Calculated properties

| crystal | system | theory | remark | C_Q (e²qQ/h) of ¹⁷O [MHz] |
|---|---|---|---|---|
| non-crystalline InGaZnO4 formed by cooling at 3 kelvin per picosecond | O atom (bonded to 2 Ga and 1 Zn; 2.99 Å from the defect) at an O vacancy (charge 0; the missing O was bonded to 1 Ga and 2 Zn; nearest metals Zn at 1.5 Å, Ga at 1.7 Å, Zn at 1.9 Å, Zn at 3.2 Å and Zn at 3.5 Å) | LAK on r2SCAN geometries | such values missed their lab check; a learned potential made the glass | 4.37 |